With r²SCAN+U, we obtain for Rb3Mn2Cl4F3 (space group Imm2) a m_e* (DOS) of 0.45 m_e, an effective density of states in the conduction band at 300 K of 7.7e+18 cm⁻³, an energy distance to the next-lowest conduction band with the same spin orientation of 0.52 eV, a m_h* of 13 m_e, a density-of-states mass m_d* for holes of 14 m_e and a 300 K effective density of valence-band states N_V of 1.4e+21 cm⁻³.
Calculations on Na2AlF5 (space group Cmcm) with r²SCAN yield an effective mass of holes in the c direction of 7.1 m_e and an effective hole mass parallel to b of 9.8 m_e.
With r²SCAN+rVV10, we obtain for KTl2BiCl6 (space group R3) an average QTAIM charge of K of 0.86 e, an average QTAIM charge of Tl of 0.77 e, an average QTAIM charge of Bi of 1.77 e and an average QTAIM charge of Cl of -0.69 e.
With r²SCAN+U, we obtain for MnF2 (manganous fluoride) (space group Pbcn) a stiffness coefficient c44 of 20.6 GPa, a stiffness coefficient c55 of 35.2 GPa and a stiffness coefficient c66 of 41.4 GPa.